amorphous InGaZnO4 (cooled at 270 K/ps), O atom (bonded to 2 Ga and 1 Zn; 3.98 Å from the defect) at interstitial H (charge -1; as a hydroxyl; nearest metals Ga at 2.2 Å, Ga at 2.3 Å, Ga at 2.6 Å, Zn at 2.7 Å and Ga at 2.8 Å); LAK on r2SCAN geometries (remark: such values missed their lab check; a learned potential made the glass; metals trap two of the electrons, and in HSE06 such forms are almost never as stable as charge +1; includes a lasting rearrangement of the glass); quadrupole coupling C_Q of ¹⁷O: 4.64 MHz